DFT results

At the HSE level, Ta9Cu (space group No. 65) (at 4.5 GPa) shows a DOS near E_F (about ±0.2 eV) of 0.842 states/eV per atom.
At the r2SCAN+SOC level, Pd4Ag2MgZn (space group P4/mmm) shows a DOS near E_F (about ±0.2 eV) of 0.254 states/eV per atom.
At the AM05 level, Mg2Ir3Ga (space group No. 166) (on the lattice of Mg2Co3Ga) shows a DOS near E_F (about ±0.2 eV) of 1.048 states/eV per atom.
According to GGA-PBEsol, Hf3Zr3N2 (space group No. 155) (at 9 GPa) has a DOS near E_F (about ±0.2 eV) of 0.741 states/eV per atom.
At the r²SCAN level, Ni2CuGa (space group No. 123) shows a DOS near E_F (about ±0.2 eV) of 0.297 states/eV per atom.
At the GGA-PBEsol level, In3AlN2As2 (space group No. 25) (on the lattice of In3AlN2P2) shows a DOS near E_F (about ±0.2 eV) of 0.152 states/eV per atom.
At the EV93 level, La4AsPTe2 (space group No. 25) (-3% biaxial strain in the (001) plane, other dimensions held) shows a DOS near E_F (about ±0.2 eV) of 0.357 states/eV per atom.
According to HSE, Nb6InGa (space group No. 200) (remark: doubtful: the cell's symmetry or starting geometry may have kept it from a lower structure) has a DOS near E_F (about ±0.2 eV) of 0.992 states/eV per atom.
According to SCAN, CuIn2Bi (space group R3m) has a DOS near E_F (about ±0.2 eV) of 0.423 states/eV per atom and a mean carrier speed at the Fermi energy of 9.276 10⁵ m/s.
At the r²SCAN level, MnNi7 (space group Im-3m) (on the lattice of MnFe7) shows a DOS near E_F (about ±0.2 eV) of 1.215 states/eV per atom, a spin polarisation in the vicinity of the Fermi level of -72.68 % and a maximum atom-resolved spin moment of 3.848 μ_B.
According to MVS, TiV3In2Ge2 (space group No. 156) has a DOS near E_F (about ±0.2 eV) of 0.811 states/eV per atom.
According to r²SCAN, La2Zn5Al3 (space group P-4m2) (at 3 GPa) (remark: doubtful) has a DOS near E_F (about ±0.2 eV) of 0.362 states/eV per atom.
At the rev-vdW-DF2 level, SnPt2SSe5 (space group No. 156) (+2% biaxial strain in the (0001) plane) shows a DOS near E_F (about ±0.2 eV) of 0.193 states/eV per atom, an energy relative to the unstrained structure of 7.506 meV per atom and an average of the two in-plane principal stresses (tension taken as positive) of 2.716 GPa.
According to SOGGA, Rh4Co5 (space group No. 139) has a DOS near E_F (about ±0.2 eV) of 1.411 states/eV per atom, a spin polarisation in the vicinity of the Fermi level of -13.52 % and a maximum atom-resolved spin moment of 1.573 μ_B.
At the WC level, PbHg4S3Se2 (space group I4mm) shows a DOS near E_F (about ±0.2 eV) of 0.300 states/eV per atom.
At the r²SCAN level, Mn3NP (space group No. 63) shows a DOS near E_F (about ±0.2 eV) of 0.548 states/eV per atom, a spin polarisation in the vicinity of the Fermi level of 16.32 % and a maximum atom-resolved spin moment of 2.836 μ_B.
At the GGA-PBEsol level, WMoRuCu (space group No. 25) (at 7.5 GPa) shows a DOS near E_F (about ±0.2 eV) of 0.728 states/eV per atom and a mean carrier speed at the Fermi energy of 4.039 10⁵ m/s.
At the GAM level, IrMn3Ag2 (space group No. 6) shows a DOS near E_F (about ±0.2 eV) of 0.604 states/eV per atom, a spin polarisation in the vicinity of the Fermi level of -27.67 % and a maximum atom-resolved spin moment of 3.931 μ_B.
According to GGA-PBEsol, CrC (space group No. 63) has a DOS near E_F (about ±0.2 eV) of 0.579 states/eV per atom and a mean carrier speed at the Fermi energy of 3.630 10⁵ m/s.
According to r²SCAN, MnFe6 (space group No. 12) (remark: not the ground state; doubtful: it relaxed to a cell whose proportions differ from the given one's by over 8%) has a DOS near E_F (about ±0.2 eV) of 0.750 states/eV per atom, a spin polarisation in the vicinity of the Fermi level of -63.23 % and a maximum atom-resolved spin moment of 3.501 μ_B.
At the r²SCAN level, IrCuCdGa (space group I-4m2) (on the lattice of IrCuZnGa) shows a DOS near E_F (about ±0.2 eV) of 0.300 states/eV per atom and a mean carrier speed at the Fermi energy of 7.748 10⁵ m/s.
According to GGA-PBEsol, Mg4Ce2PtCu (space group No. 38) (+3.38% shear strain between [100] and [010]) has a DOS near E_F (about ±0.2 eV) of 2.606 states/eV per atom, a spin polarisation in the vicinity of the Fermi level of 70.72 %, a maximum atom-resolved spin moment of 0.740 μ_B, an energy relative to the unstrained structure of 4.324 meV per atom and a shearing stress (τ) of 1.890 GPa.
According to PBEsol+SOC, Fe5Si (space group No. 164) has a DOS near E_F (about ±0.2 eV) of 0.833 states/eV per atom, a maximum atom-resolved spin moment of 2.398 μ_B and a largest single-atom μ_orb (magnitude) of 0.053 μ_B.
According to TM, Ti2NbCrC3 (space group No. 8) has a DOS near E_F (about ±0.2 eV) of 0.533 states/eV per atom.